bare Ru(0001), one impact of a neutral 5 eV Cl atom, incident along the normal, on a line that passes 0.77 Å from Ru at the top and 1.30 Å from Ru 2.0 Å below the top, slab at 0 K
functional: r2SCAN molecular dynamics
remark: one trajectory, not a mean
greatest depth of the Cl (below the host's highest atom, negative above it): -1.39 Å
closest approach of the projectile to any Ru atom: 1.70 Å